Simulation summary

[PBEsol on HSE06 geometries] α-Al2O3 in R-3c, #167, gold-on-aluminum substitution (Au_Al), charge 0, spin 1, about C3 symmetry, nucleus: Al with 6 O at 1.82 to 1.99 Å, 3.25 Å from the atom with the most spin, mean of 3 alike (remark: the isotropic part lacks core polarization): isotropic ²⁷Al HFCC = -1.85 MHz, axial part b of the aluminum-27 hyperfine interaction (A∥ = A_iso + 2b) = 0.37 MHz
[r²SCAN on HSE06 geometries] wurtzite AlN in P63mc, Ga on Al's site next to Li on Al's site, charge +1, spin 3/2, about Cs symmetry, nucleus: Al with 4 N at 1.87 to 1.89 Å, 3.81 Å from the atom with the most spin, mean of 2 alike (remark: the isotropic part lacks core polarization): isotropic ²⁷Al HFCC = -8.56 MHz, axial part b of the aluminum-27 hyperfine interaction (A∥ = A_iso + 2b) = 0.35 MHz